DFT results

crystal	symmetry	system	method	formation energy [eV/atom]
TaNbSe2S2	Pm	2 + 2 superlattice	rVV10	-0.94
cobalt selenide (CoSe)	-	nanosheet	DFT (LDA)	-0.14